Simulation summary

α-quartz silica, S_O–Cu_i complex, charge +1, atom: Cu with 3 O at 1.97 to 2.30 Å and 1 S at 2.13 Å, part of the defect / PBEsol ΔSCF on r²SCAN geometries (remark: such values missed their lab check, which had only other elements) / Cu 2p binding energy minus that of interstitial copper in charge state +1: 0.00 eV